Computed values

rVV10 predicts that trigonal ZrWSe3Te (space group P3m1, No. 156) has a Voigt–Reuss–Hill shear modulus of 25.94 GPa, a VRH-averaged elastic modulus E of 63.55 GPa, a single-crystal elastic constant C11 of 104.7 GPa, a single-crystal elastic constant C12 of 18.28 GPa, a single-crystal elastic constant C13 of 17.26 GPa and a single-crystal elastic constant C33 of 50.85 GPa.
r2SCAN+SOC gives tetragonal CoNi3 (space group I4/mmm, No. 139) a net magnetic moment μ of 0.98 μ_B/atom. When Co0.25Ni0.75 (alloy, Fm-3m) is measured, the saturation moment per atom is 0.89 μB.
optB88-vdW predicts that trigonal Li3Nb2BiO9 (space group P-3m1, No. 164) has a computed direct band gap of 1.084 eV.
MS1 predicts that rhombohedral Ag2SnCdCl6 (space group R3, No. 146) (remark: doubtful) has an electron effective mass of 0.68 m_e.
N12 gives tetragonal CoPt5Ni2 (space group I4/mmm, No. 139) a formation enthalpy of -0.06 eV atom⁻¹.
MACE-MPA-0 (machine-learned potential) gives orthorhombic Pd6CuAu2Zn3 (space group Cmmm, No. 65) a bulk modulus of 140 GPa.
hybrid DFT (HSE06) gives orthorhombic CdHgZn3S5 (space group Imm2, No. 44) (at the lattice parameters of CdHgZn3Se5) a computed direct band gap of 1.706 eV.
AM05 predicts that Pb3CdSe2Te2 (space group R-3m) (remark: doubtful: it includes the strain energy of another functional's geometry) has a formation enthalpy of -0.41 eV atom⁻¹.
HSE06+D3(BJ) gives tetragonal TiTaS (space group P4/nmm, No. 129) a cell volume per atom of 15.4 Å³ per atom.
DFT (r2SCAN) predicts that tetragonal YHf2TaO8 (space group I-4m2, No. 119) has a mass per unit volume of 7.730 g/cm³, a mean nearest-neighbor separation of 1.963 angstrom, an a-axis length of 6.953 angstrom, a lattice parameter c of 6.708 angstrom and an average distance from the Hf site to its 4 nearest neighbors of 1.933 angstrom.
DFT-PBEsol gives Cs3Au2Br (space group Immm) a computed bandgap of 2.54 eV.
WC predicts that orthorhombic NiGe (space group Pnma) has a DOS within ~0.4 eV of EF of 0.332 states/eV per atom.